First-principles data

| formula | space group | theory | work function [eV] |
|---|---|---|---|
| cubic Ti3AuN (111) | Pm-3m, No. 221 | r2SCAN | 4.6 |